compound & system & method & remark & EF − EV [eV] & electron optical effective mass [m_e] & ħω_p [eV] \\
\hline
InAlP2, P-4m2 phase, with 6.25% of P replaced by Se (1.4 × 10^21 cm^-3) & ordered alloy, periodic dopants in charge state q = 0, undoped lattice parameters from r2SCAN, w/o SOC & TASK on r2SCAN geometries & the same calculation in HSE06 missed its lab check; the sampled k-points may miss some valleys & 2.852 & 0.473 & 1.99 \\